1. bare cubic TaN(100), distorted, surface Ta atom (bonded to 5 N, and to C of the adsorbate; 0.4 Å below the adsorbate-free surface's top heavy atom; one of 2 alike) beside reacted CF3 (split into CF2 (on Ta) and F (on Ta)), coverage 0.65 per nm²: r2SCAN+rVV10 (remark: the thin slab distorts; the surface is metastable, as it has a lower form; other products may be lower) min. Ta-N bond distance 2.21 Å, longest Ta–N bond length 2.44 Å, Ta–C bond length to the adsorbate 2.25 Å